DFT results

PBEsol predicts that antipolar orthorhombic (Pbca) HfO2 with Y on 6.25% of the cation sites and H on 3.12% of the anion sites (stress-free, one quasi-random Hf30Y2O62H2 cell) (remark: not checked against measurements) has a ΔE relative to the polar Pca2_1 phase of -12.9 meV per formula unit.
r2SCAN+rVV10 gives tetragonal (P42/nmc) Hf0.5Zr0.5O2 with Sc on 3.12% of the cation sites and F on 1.56% of the anion sites (stress-free, one quasi-random Zr16Hf15ScO63F cell) (remark: this method missed its lab check) a ΔE relative to the polar Pca2_1 phase of 56.9 meV per formula unit.
PBEsol gives orthorhombic antipolar ZrO2 (space group No. 61, Pbca) containing barium on 3.12% and tantalum on 6.25% of its cation sites (stress-free, Zr29Ta2BaO64 SQS supercell, one configuration) (remark: not checked against measurements) a ΔE relative to the polar Pca2_1 phase of -12.3 meV per formula unit.
HSE06 on r2SCAN+rVV10 geometries predicts that orthorhombic antipolar Hf0.5Zr0.5O2 (space group No. 61, Pbca) containing aluminum on 9.38% and vanadium on 9.38% of its cation sites (stress-free, Hf13Zr13Al3V3O64 SQS supercell, one configuration) (remark: not checked against measurements) has a ΔE relative to the polar Pca2_1 phase of 52.6 meV per formula unit.
PBEsol gives the antipolar Pbca phase of HfO2 with 3.12% cation-site Y and 1.56% anion-site H substitution (stress-free, Hf31YO63H SQS supercell, one configuration) (remark: not checked against measurements) a ΔE relative to the polar Pca2_1 phase of -14.3 meV per formula unit.
PBEsol gives P42/nmc-phase Hf0.25Zr0.75O2 whose cation sites are 12.5% Sc and whose O sites are 3.12% vacant, the vacancies compensating the dopant (stress-free, Zr21Hf7Sc4O62 SQS supercell, one configuration) (remark: the same calculation in r2SCAN+rVV10 missed its lab check) a ΔE relative to the polar Pca2_1 phase of -2.6 meV per formula unit.
r2SCAN gives Hf0.75Zr0.25O2 + 12.5 at.% Al (cation basis), orthorhombic Pbca, antipolar, with 3.12% of O sites empty to balance the dopant charge (stress-free, Hf21Zr7Al4O62 SQS supercell, one configuration) (remark: not checked against measurements) a ΔE relative to the polar Pca2_1 phase of 7.0 meV per formula unit.
LDA gives antipolar Pbca Hf0.5Zr0.5O2 with a cation-site La fraction of 6.25% and O-site vacancy fractions of 1.56% compensating plus 1.56% uncompensated (stress-free, Hf15Zr15La2O62 SQS supercell, one configuration) (remark: not checked against measurements) a ΔE relative to the polar Pca2_1 phase of -9.3 meV per formula unit.
r2SCAN gives the antipolar Pbca phase of ZrO2 with 6.25% cation-site La and 3.12% anion-site F substitution (stress-free, Zr30La2O62F2 SQS supercell, one configuration) (remark: not checked against measurements) a ΔE relative to the polar Pca2_1 phase of -2.5 meV per formula unit.
r2SCAN+rVV10 gives orthorhombic antipolar ZrO2 (space group No. 61, Pbca) containing yttrium on 3.12% and vanadium on 3.12% of its cation sites (stress-free, Zr30YVO64 SQS supercell, one configuration) (remark: not checked against measurements) a ΔE relative to the polar Pca2_1 phase of -5.7 meV per formula unit.
LDA predicts that antipolar orthorhombic (Pbca) ZrO2 with La on 6.25% of the cation sites and Cl on 3.12% of the anion sites (stress-free, one quasi-random Zr30La2O62Cl2 cell) (remark: not checked against measurements) has a ΔE relative to the polar Pca2_1 phase of -15.3 meV per formula unit.
PBEsol predicts that tetragonal P42/nmc Hf0.5Zr0.5O2 with Y and P substituting 3.12% and 3.12% of the cations, respectively (stress-free, Hf15Zr15YPO64 SQS supercell, one configuration) (remark: the same calculation in r2SCAN+rVV10 missed its lab check) has a ΔE relative to the polar Pca2_1 phase of -24.1 meV per formula unit.
HSE06 on r2SCAN+rVV10 geometries gives orthorhombic antipolar Hf0.5Zr0.5O2 (space group No. 61, Pbca) containing magnesium on 6.25% and tungsten on 6.25% of its cation sites (stress-free, Hf14Zr14Mg2W2O64 SQS supercell, one configuration) (remark: not checked against measurements) a ΔE relative to the polar Pca2_1 phase of -2.8 meV per formula unit.
r2SCAN+rVV10 predicts that antipolar orthorhombic (Pbca) ZrO2 with Al on 6.25% of the cation sites and compensating vacancies on 1.56% of the O sites, the dopants filling adjacent cation planes in turn normal to the polar phase's c axis (Zr30Al2O63 supercell, cell shape and volume relaxed to zero stress) (remark: not checked against measurements) has a ΔE relative to the polar Pca2_1 phase of 1.9 meV per formula unit.
HSE06 on r2SCAN+rVV10 geometries predicts that orthorhombic antipolar ZrO2 (space group No. 61, Pbca) containing calcium on 6.25% and molybdenum on 6.25% of its cation sites (stress-free, Zr28Ca2Mo2O64 SQS supercell, one configuration) (remark: not checked against measurements) has a ΔE relative to the polar Pca2_1 phase of -1.3 meV per formula unit.
LDA predicts that lanthanum and vanadium co-doped ZrO2, monoclinic P21/c polymorph, 9.38% and 9.38% of cation sites respectively (stress-free, Zr26La3V3O64 SQS supercell, one configuration) (remark: not checked against measurements; the polar phase is strongly distorted) has a ΔE relative to the polar Pca2_1 phase of 12.5 meV per formula unit.
r2SCAN gives the monoclinic P21/c phase of HfO2 with 3.12 cat.% Sr, a compensating O-vacancy site fraction of 1.56% and an uncompensated one of 3.12% (stress-free, Hf31SrO61 SQS supercell, one configuration) (remark: not checked against measurements) a ΔE relative to the polar Pca2_1 phase of -39.3 meV per formula unit.
LDA gives monoclinic (P21/c) HfO2 with Se on 1.56% of the anion sites (stress-free, Hf32O63Se cell) (remark: not checked against measurements) a ΔE relative to the polar Pca2_1 phase of -55.6 meV per formula unit.
PBEsol gives HfO2:Gd,F (P21/c monoclinic) with 6.25% cation-site Gd and 3.12% anion-site F (stress-free, Hf30Gd2O62F2 SQS supercell, one configuration) (remark: not checked against measurements) a ΔE relative to the polar Pca2_1 phase of -50.2 meV per formula unit.
r2SCAN+rVV10 predicts that silicon-doped tetragonal-phase Hf0.75Zr0.25O2 (P42/nmc), doping level 3.12% of cation sites (stress-free, Hf23Zr8SiO64 SQS supercell, one configuration) (remark: this method missed its lab check; the tetragonal cell is distorted, and is tetragonal only on average) has a ΔE relative to the polar Pca2_1 phase of 11.2 meV per formula unit.